formula, symmetry, functional, remark, energy of mixing from Ga3AlN2P2 and Ga3AlN2Sb2 in the Cmm2 structure [meV/atom]
Ga3AlN2SbP, Cm, DFT-PBEsol, doubtful: the cell and its end members may not have kept one structure, 72.58